First-principles data

InLi7S16Si4Zn4 (space group No. 3) was studied in r²SCAN, where its volume equals 20.3 Å³ per atom.
Within HSE, Li2N3SiY (space group No. 12) is found to have a calculated least direct gap of 2.80 eV and a calculated band gap with spin-orbit coupling of 2.74 eV.
GdO4Ta (space group No. 15) was studied in HSE06, on the structure from r2SCAN, where its electronic permittivity equals 4.16.
Within r²SCAN, ordered Cd0.5Zn0.5P2 (space group No. 7) is found to have a net magnetic moment of 0.00 μB per atom.
GeHfNa2O5 (space group No. 14) was studied in DD-RSH-CAM with spin-orbit coupling, where its calculated excess of the least direct gap over the band gap by DD-RSH-CAM equals 0.00 eV.
the (130) LiO3Pa surface (space group No. 20) was studied in r2SCAN+rVV10, where its ionization potential equals 6.22 eV.
AgBrCsKSe (space group No. 36) was studied in r2SCAN+rVV10, where its calculated band gap equals 0.94 eV.
Within r²SCAN, Fe3Ru2Si3 (space group No. 193) is found to have a volume of 12.8 Å³ per atom.
Cu2Ru3TaTi3 (space group No. 107) was studied in r²SCAN, where its net magnetic moment equals 0.00 μB per atom.
Within a search for surface states (r2SCAN), BaMg3Ga2Ge2O10Cl2 (space group P21/m) is found to have a calculated reach of empty surface states into the gap of 0.00 eV, a calculated reach of filled surface states into the gap of 0.12 eV and a calculated part of the gap that surface states fill of 0.12 eV.
Within HSE, In3S4Ta (space group No. 217) is found to have a formation energy of -0.62 eV per atom.
the (110) GeSbZr6 surface (space group No. 81) was studied in r²SCAN, where its work function equals 3.41 eV.
Co2InV (space group No. 225) was studied in r²SCAN, where its formation energy equals -0.01 eV per atom.
C3Ta2 (space group No. 166) was studied in r²SCAN, where its calculated band gap equals 0.00 eV.
GdI6Li3 (space group No. 12) was studied in r2SCAN+U ΔSCF, scaled to measurement, where its estimated energy of Ce³⁺'s lowest 4f-5d absorption equals 3.20 eV.
AsCuK2 (space group No. 63) was studied in HSE, where its calculated band gap equals 1.88 eV.
pyrochlore Ge2Lu2O7 (space group No. 227) was studied in HSE, where its calculated band gap equals 5.29 eV.
Within HSE06+D3, Al2AsP (space group I-42d) is found to have a calculated least direct gap of 2.09 eV, a calculated band gap with spin-orbit coupling of 2.03 eV, a density of 3.17 g/cm³ and an energy above competing phases of 3 meV/atom.
Within r²SCAN, CNd5Se4 (space group No. 12) is found to have a bulk modulus of 77 GPa.
Ta17Zn5 (space group P2/m) was studied in GGA-PBEsol, where its density equals 15.19 g/cm³, its energy above competing phases equals 74 meV/atom and its states at Fermi level equals 0.97 per eV per atom.
Within r²SCAN, the (001) Be4Cu2IrPt surface (space group No. 139) is found to have a surface energy of 2.10 J/m².
Within HSE, NaWO3 (space group Pnma) is found to have a calculated band gap of 0.00 eV.
Within r²SCAN, GeLa3Li3Ni2 (space group No. 189) is found to have a bulk modulus of 47 GPa.
NaTiS4 (space group P21/c) was studied in r2SCAN+rVV10, where its volume equals 20.7 Å³ per atom.